Calculated properties

When tetragonal (P42/nmc) HfO2 with Ni on 3.12% of the cation sites and compensating vacancies on 1.56% of the O sites (stress-free, one quasi-random Hf31NiO63 cell) is calculated with DFT-LDA (remark: the same calculation in r2SCAN+rVV10 missed its lab check; the tetragonal cell is distorted, and is tetragonal only on average; the cell is held, and may deform if free; functionals disagree widely), the mean static relative permittivity at constant strain is 41.3, the smallest eigenvalue of the static εr tensor at zero strain change is 19.7, the median principal value of the static relative permittivity tensor, constant strain is 45.6 and the highest principal static relative permittivity at constant strain is 58.7. We ran r2SCAN meta-GGA on Pr-substituted polar orthorhombic HfO2 with Pr on 12.5% of cation sites and 3.12% of the O sites vacant to compensate it (cell and ions relaxed to zero stress, single Hf28Pr4O62 SQS cell) (remark: the polar phase is strongly distorted) and found that its mean static relative permittivity at constant strain is 25.1, its κ along the long axis a (static, fixed strain) is 21.0, its constant-strain static dielectric constant, b-axis component is 26.7 and its εc at fixed strain (static, polar axis) is 27.5.